DFT results

NiAlBO4 (space group Pnma), temperature: 300 by r²SCAN+U (remark: without scattering by spins) => lattice thermal conductivity along the most conductive direction at 300 K (BTE, r2SCAN+U) 20.36 W/(m K), average lattice thermal conductivity of the isotopically pure crystal at 300 K (BTE, r2SCAN+U) 17.64 W/(m K), a-axis lattice thermal conductivity κ_lat at 300 K (r2SCAN+U, phonon BTE) 20.36 W/(m K), b-axis lattice thermal conductivity κl at T = 300 K from Boltzmann transport theory at the r²SCAN+U level 11.39 W/(m K), κL along c at 300 K (r2SCAN+U, phonon BTE) 19.93 W/(m K)
Hf2TiO6 (space group P4_2/mnm), temperature: 300 by r²SCAN+U => lattice thermal conductivity along the most conductive direction at 300 K (BTE, r2SCAN+U) 10.21 W/(m K), average lattice thermal conductivity of the isotopically pure crystal at 300 K (BTE, r2SCAN+U) 9.47 W/(m K), four-phonon contribution to the total scattering rate of heat-carrying phonons at 300 K (BTE, r2SCAN+U) 8.7 %, MFP above which phonons contribute half of κL at 300 K from the Boltzmann transport equation with r²SCAN+U 32.3 nm, a-axis lattice thermal conductivity κ_lat at 300 K (r2SCAN+U, phonon BTE) 8.94 W/(m K), b-axis lattice thermal conductivity κl at T = 300 K from Boltzmann transport theory at the r²SCAN+U level 8.94 W/(m K)
CuBe4CoO6 (space group R-3m), temperature: 300 by r²SCAN+U => lattice thermal conductivity along the most conductive direction at 300 K (BTE, r2SCAN+U) 163.57 W/(m K), average lattice thermal conductivity of the isotopically pure crystal at 300 K (BTE, r2SCAN+U) 125.90 W/(m K), four-phonon contribution to the total scattering rate of heat-carrying phonons at 300 K (BTE, r2SCAN+U) 5.9 %, MFP above which phonons contribute half of κL at 300 K from the Boltzmann transport equation with r²SCAN+U 75.5 nm, a-axis lattice thermal conductivity κ_lat at 300 K (r2SCAN+U, phonon BTE) 163.57 W/(m K), b-axis lattice thermal conductivity κl at T = 300 K from Boltzmann transport theory at the r²SCAN+U level 163.57 W/(m K)
Co2V2O7 (space group P2_1/c), temperature: 300 by r²SCAN+U (remark: without scattering by spins) => lattice thermal conductivity along the most conductive direction at 300 K (BTE, r2SCAN+U) 6.22 W/(m K), average lattice thermal conductivity of the isotopically pure crystal at 300 K (BTE, r2SCAN+U) 5.71 W/(m K), a-axis lattice thermal conductivity κ_lat at 300 K (r2SCAN+U, phonon BTE) 5.20 W/(m K), b-axis lattice thermal conductivity κl at T = 300 K from Boltzmann transport theory at the r²SCAN+U level 6.22 W/(m K), κL along c at 300 K (r2SCAN+U, phonon BTE) 5.50 W/(m K)
FeSbO4 (space group I4_1md), temperature: 300 by r²SCAN+U (remark: without scattering by spins) => lattice thermal conductivity along the most conductive direction at 300 K (BTE, r2SCAN+U) 24.18 W/(m K), average lattice thermal conductivity of the isotopically pure crystal at 300 K (BTE, r2SCAN+U) 22.47 W/(m K), a-axis lattice thermal conductivity κ_lat at 300 K (r2SCAN+U, phonon BTE) 21.44 W/(m K), b-axis lattice thermal conductivity κl at T = 300 K from Boltzmann transport theory at the r²SCAN+U level 21.44 W/(m K), κL along c at 300 K (r2SCAN+U, phonon BTE) 24.18 W/(m K)
CuSiBO4 (space group I-4), temperature: 300 by r²SCAN+U => lattice thermal conductivity along the most conductive direction at 300 K (BTE, r2SCAN+U) 8.38 W/(m K), average lattice thermal conductivity of the isotopically pure crystal at 300 K (BTE, r2SCAN+U) 8.39 W/(m K), four-phonon contribution to the total scattering rate of heat-carrying phonons at 300 K (BTE, r2SCAN+U) 10.8 %, MFP above which phonons contribute half of κL at 300 K from the Boltzmann transport equation with r²SCAN+U 41.0 nm, a-axis lattice thermal conductivity κ_lat at 300 K (r2SCAN+U, phonon BTE) 8.38 W/(m K), b-axis lattice thermal conductivity κl at T = 300 K from Boltzmann transport theory at the r²SCAN+U level 8.38 W/(m K)
Ni(NO3)2 (space group Pa-3), temperature: 300 by r²SCAN+U (remark: without scattering by spins) => lattice thermal conductivity along the most conductive direction at 300 K (BTE, r2SCAN+U) 2.08 W/(m K), average lattice thermal conductivity of the isotopically pure crystal at 300 K (BTE, r2SCAN+U) 2.08 W/(m K), a-axis lattice thermal conductivity κ_lat at 300 K (r2SCAN+U, phonon BTE) 2.08 W/(m K), b-axis lattice thermal conductivity κl at T = 300 K from Boltzmann transport theory at the r²SCAN+U level 2.08 W/(m K), κL along c at 300 K (r2SCAN+U, phonon BTE) 2.08 W/(m K)
NaCuO2 (space group Cmcm), temperature: 300 by r²SCAN+U => lattice thermal conductivity along the most conductive direction at 300 K (BTE, r2SCAN+U) 33.10 W/(m K), average lattice thermal conductivity of the isotopically pure crystal at 300 K (BTE, r2SCAN+U) 15.03 W/(m K), four-phonon contribution to the total scattering rate of heat-carrying phonons at 300 K (BTE, r2SCAN+U) 13.8 %, MFP above which phonons contribute half of κL at 300 K from the Boltzmann transport equation with r²SCAN+U 16.9 nm, a-axis lattice thermal conductivity κ_lat at 300 K (r2SCAN+U, phonon BTE) 33.10 W/(m K), b-axis lattice thermal conductivity κl at T = 300 K from Boltzmann transport theory at the r²SCAN+U level 5.01 W/(m K)
LuCrO3 (space group Pnma), temperature: 300 by r²SCAN+U (remark: without scattering by spins) => lattice thermal conductivity along the most conductive direction at 300 K (BTE, r2SCAN+U) 9.18 W/(m K), average lattice thermal conductivity of the isotopically pure crystal at 300 K (BTE, r2SCAN+U) 8.51 W/(m K), a-axis lattice thermal conductivity κ_lat at 300 K (r2SCAN+U, phonon BTE) 8.47 W/(m K), b-axis lattice thermal conductivity κl at T = 300 K from Boltzmann transport theory at the r²SCAN+U level 9.18 W/(m K), κL along c at 300 K (r2SCAN+U, phonon BTE) 7.75 W/(m K)
TlV3O8 (space group P2_1/m), temperature: 300 by r²SCAN+U => lattice thermal conductivity along the most conductive direction at 300 K (BTE, r2SCAN+U) 1.45 W/(m K), average lattice thermal conductivity of the isotopically pure crystal at 300 K (BTE, r2SCAN+U) 1.10 W/(m K), four-phonon contribution to the total scattering rate of heat-carrying phonons at 300 K (BTE, r2SCAN+U) 13.3 %, MFP above which phonons contribute half of κL at 300 K from the Boltzmann transport equation with r²SCAN+U 1.7 nm, a-axis lattice thermal conductivity κ_lat at 300 K (r2SCAN+U, phonon BTE) 1.45 W/(m K), b-axis lattice thermal conductivity κl at T = 300 K from Boltzmann transport theory at the r²SCAN+U level 1.38 W/(m K)
WBO3 (space group R-3c), temperature: 300 by r²SCAN+U (remark: without scattering by spins) => lattice thermal conductivity along the most conductive direction at 300 K (BTE, r2SCAN+U) 36.11 W/(m K), average lattice thermal conductivity of the isotopically pure crystal at 300 K (BTE, r2SCAN+U) 36.10 W/(m K), a-axis lattice thermal conductivity κ_lat at 300 K (r2SCAN+U, phonon BTE) 36.11 W/(m K), b-axis lattice thermal conductivity κl at T = 300 K from Boltzmann transport theory at the r²SCAN+U level 36.11 W/(m K), κL along c at 300 K (r2SCAN+U, phonon BTE) 33.61 W/(m K)
CuTeCl5 (space group C2), temperature: 300 by r²SCAN+U+rVV10 => lattice thermal conductivity along the most conductive direction at 300 K (BTE, r2SCAN+U) 0.93 W/(m K), average lattice thermal conductivity of the isotopically pure crystal at 300 K (BTE, r2SCAN+U) 0.74 W/(m K), four-phonon contribution to the total scattering rate of heat-carrying phonons at 300 K (BTE, r2SCAN+U) 16.6 %, MFP above which phonons contribute half of κL at 300 K from the Boltzmann transport equation with r²SCAN+U 10.6 nm, a-axis lattice thermal conductivity κ_lat at 300 K (r2SCAN+U, phonon BTE) 0.81 W/(m K), b-axis lattice thermal conductivity κl at T = 300 K from Boltzmann transport theory at the r²SCAN+U level 0.52 W/(m K)
Ti4V2O11 (space group P-1), temperature: 300 by r²SCAN+U (remark: without scattering by spins) => lattice thermal conductivity along the most conductive direction at 300 K (BTE, r2SCAN+U) 5.06 W/(m K), average lattice thermal conductivity of the isotopically pure crystal at 300 K (BTE, r2SCAN+U) 4.34 W/(m K), a-axis lattice thermal conductivity κ_lat at 300 K (r2SCAN+U, phonon BTE) 4.54 W/(m K), b-axis lattice thermal conductivity κl at T = 300 K from Boltzmann transport theory at the r²SCAN+U level 4.16 W/(m K), κL along c at 300 K (r2SCAN+U, phonon BTE) 3.93 W/(m K)
TiNb3O6 (space group R-3), temperature: 300, grain: 50 by r²SCAN+U => lattice thermal conductivity along the most conductive direction at 300 K (BTE, r2SCAN+U) 14.17 W/(m K), average lattice thermal conductivity of the isotopically pure crystal at 300 K (BTE, r2SCAN+U) 12.79 W/(m K), four-phonon contribution to the total scattering rate of heat-carrying phonons at 300 K (BTE, r2SCAN+U) 2.6 %, MFP above which phonons contribute half of κL at 300 K from the Boltzmann transport equation with r²SCAN+U 111.1 nm, a-axis lattice thermal conductivity κ_lat at 300 K (r2SCAN+U, phonon BTE) 12.07 W/(m K), b-axis lattice thermal conductivity κl at T = 300 K from Boltzmann transport theory at the r²SCAN+U level 12.07 W/(m K)
KCuO2 (space group Pmmm), temperature: 300 by r²SCAN+U => lattice thermal conductivity along the most conductive direction at 300 K (BTE, r2SCAN+U) 30.74 W/(m K), average lattice thermal conductivity of the isotopically pure crystal at 300 K (BTE, r2SCAN+U) 13.31 W/(m K), four-phonon contribution to the total scattering rate of heat-carrying phonons at 300 K (BTE, r2SCAN+U) 15.4 %, MFP above which phonons contribute half of κL at 300 K from the Boltzmann transport equation with r²SCAN+U 11.2 nm, a-axis lattice thermal conductivity κ_lat at 300 K (r2SCAN+U, phonon BTE) 30.74 W/(m K), b-axis lattice thermal conductivity κl at T = 300 K from Boltzmann transport theory at the r²SCAN+U level 3.61 W/(m K)
CsCuO (space group Cmcm), temperature: 300 by r²SCAN+U => lattice thermal conductivity along the most conductive direction at 300 K (BTE, r2SCAN+U) 2.21 W/(m K), average lattice thermal conductivity of the isotopically pure crystal at 300 K (BTE, r2SCAN+U) 1.37 W/(m K), four-phonon contribution to the total scattering rate of heat-carrying phonons at 300 K (BTE, r2SCAN+U) 19.1 %, MFP above which phonons contribute half of κL at 300 K from the Boltzmann transport equation with r²SCAN+U 5.9 nm, a-axis lattice thermal conductivity κ_lat at 300 K (r2SCAN+U, phonon BTE) 1.09 W/(m K), b-axis lattice thermal conductivity κl at T = 300 K from Boltzmann transport theory at the r²SCAN+U level 0.78 W/(m K)